Calculations on MnSn2S3 [Pnma] with r2SCAN+rVV10 yield a distance to the next valence band of its spin of 0.00 eV.

Calculations on PrCuSn2 [Cmcm] with DFT (r2SCAN) yield a width of hyperbolic range of 0.00 eV and a mean interband ε2 from 800 to 2500 nm of 43.

With DFT (r2SCAN), we obtain for HfNb2As [Cmcm] a nearest neighbours (Nb–As) of 2.62 Å and a nearest neighbours (Hf–As) of 2.79 Å.

With DFT (r2SCAN), we obtain for MgCO3 [Pnma] a gap slope with pressure of -1.5 meV/GPa, a calculated gap slope with log volume of 0.17 eV, a calculated least direct gap slope with log volume of 0.10 eV and a hydrostatic bulk modulus of 110 GPa. In experiments on MgCO3 (magnesite, R-3c), the bulk modulus is 103 GPa (powder, K0' = 4, high-pressure X-ray diffraction).

Calculations on Mg2Ni2Ga [Immm] with DFT (r2SCAN) yield a states at the Fermi level per eV per atom of its element (Ni 3d) of 0.46, a states at the Fermi level per eV per atom of its element (Ga 4s) of 0.070 and a states at the Fermi level per eV per atom of its element (Ga 4p) of 0.55.

With DFT (r2SCAN), we obtain for TiNbMn4 [R3m] a wavelength (dip in reflectance) of 400 nm and a reflectance (dip in reflectance) of 53 %.

Calculations on IrSbAs [P21/c] with DFT (r2SCAN) yield a calculated band gap of 0.25 eV. Experiment gives IrSbAs (phase not stated) a band gap of 0.4 eV (ceramic, approximate thermal gap, sintered sample, data up to 800 K, resistivity versus temperature).

Calculations on KLiCdO2 [C2/m] with DFT (r2SCAN) yield a mean Bader charge (K) of 0.81 e, a mean Bader charge (Li) of 0.88 e, a mean Bader charge (Cd) of 1.06 e and a mean Bader charge (O) of -1.37 e.

Calculations on MnPd3 [I4/mmm] with DFT (r2SCAN) yield an electrons per atom (filled shells, Mn 3d) of 5.4, a band centre from the Fermi level (filled shells, Mn 3d) of -3.12 eV, an electrons per atom (filled shells, Pd 4d) of 9.4 and a band centre from the Fermi level (filled shells, Pd 4d) of -2.68 eV.

With DFT (r2SCAN), we obtain for Mo2CrB2 [Immm] an interband ε2 (3 eV) of 17 and an interband ε2 (5 eV) of 13.

With DFT (r2SCAN), we obtain for Rh5Ir3 [Pmm2] an electrons per atom (filled shells, Rh 4d) of 8.1, a band centre from the Fermi level (filled shells, Rh 4d) of -3.17 eV, an electrons per atom (filled shells, Ir 5d) of 7.8 and a band centre from the Fermi level (filled shells, Ir 5d) of -3.89 eV.

Calculations on Y2Zr2O7 [Fd-3m] with DFT (r2SCAN) yield a shear modulus of 96.6 GPa, a Young's modulus of 245 GPa, a Poisson ratio of 0.27, a density of 5.43 g/cm³, a hydrostatic bulk modulus of 177 GPa and a universal anisotropy index of 0.03.